Simulation summary

Y$_{2}$ScZn$_{6}$Al$_{6}$ (Fmmm, #69), -1.2% uniaxial strain along [001] | HISS | density of states within about 0.4 eV of the Fermi level: 0.201 states/eV per atom | energy relative to the unstrained cell: 1.440 meV/atom | uniaxial stress, positive in tension: -2.121 GPa
FeCo2Al3 (I4/mmm) | PET-OMat-S (machine-learned potential) | shear modulus (Hill average): 117.4 GPa | Young's modulus (Hill average): 287.7 GPa | elastic constant C11: 345.2 GPa | elastic constant C12: 64.62 GPa | elastic constant C13: 113.6 GPa | elastic constant C33: 298.1 GPa